Q: What does transition-state theory on rev-vdW-DF2//r2SCAN+rVV10 give for butanethiol adsorbed on SiO2(101) (α-cristobalite, NH2 coverage 4.9 nm⁻²) (simulation cell cross-section 1.63 nm²) (remark: not checked against measurements; the slab has a lower form; the surface is metastable, as it has a lower form)?
A: The activation energy for molecular desorption from the Arrhenius equation at 250 °C is 0.48 eV, the base-10 logarithm of the rate constant for desorption of the intact molecule in s⁻¹ at 150 °C is 11.3 and the base-10 logarithm of the rate constant for desorption of the intact molecule in s⁻¹ at 250 °C is 12.5.

Q: What does transition-state theory on optB88-vdW//r2SCAN+rVV10 give for tetrakis(dimethylamido)hafnium adsorbed on amorphous Si3N4 with 4.3 F and 4.3 NH per nm² (1.16 nm² cell) (remark: not checked against measurements; one patch of a glass that a learned potential made; the slab has a lower form)?
A: The activation energy for molecular desorption from the Arrhenius equation at 250 °C is 1.34 eV, the base-10 logarithm of the rate constant for desorption of the intact molecule in s⁻¹ at 150 °C is 6.0, the base-10 logarithm of the rate constant for desorption of the intact molecule in s⁻¹ at 250 °C is 9.0, the base-10 logarithm of the rate constant for desorption of the intact molecule in s⁻¹ at 350 °C is 11.1 and the base-10 logarithm of the rate constant for desorption of the intact molecule in s⁻¹ at 450 °C is 12.5.